Q: What does LC-ωPBE-D3(BJ)/SMD//B3LYP-D4 give for HCl-induced Ge–O bond rupture in the germanium model cluster GeH$_{2}$(GeH$_{3}$)–OH in aqueous media (extra explicit H2O: 3, etchant: 1 mol/L, preassociated, mechanism: associative) (remark: this method missed its lab check; no saddle was found, so a constrained structure stands in for it; in ωB97M-V/SMD it lies below a neighboring minimum, so is no barrier from that side)?
A: The Gibbs energy at 25 °C of the second transition state, where the germanium–oxygen bond breaks, referenced to infinitely separated reactants is -7.1 kJ mol⁻¹.

Q: What does B2GP-PLYP-D3(BJ)//ωB97X-D3(BJ) give for gaseous WCp(NO) (name: (cyclopentadienyl)(nitrosyl)tungsten) (remark: not checked against measurements; a ground state's spin is unsure; spin-contaminated)?
A: The vertical electron affinity is 1.35 eV and the adiabatic electron affinity is 1.53 eV.

Q: What does r²SCAN+rVV10 give for tetrakis(ethylmethylamido)hafnium adsorbed on amorphous Si$_{3}$N$_{4}$ film surface with NH$_{2}$ and NH site densities of 4.3 and 4.3 nm⁻², respectively (lateral cell area: 2.33 nm²) (remark: not checked against measurements; one patch of a glass that a learned potential made; the slab has a lower form)?
A: The molecular E$_{ads}$, negative for exothermic adsorption is -1.25 eV.

Q: What does PBE0-D3(BJ)//ωB97X-D3(BJ) give for the gas-phase dissociative ionization e⁻ + SeCl(NMe2) → SeCl + NMe2⁺ + 2 e⁻ (remark: not checked against measurements; a ground state's spin is unsure; the ion is taken intact, though it has a lower isomer)?
A: The thermodynamic threshold energy at 0 K is 10.96 eV.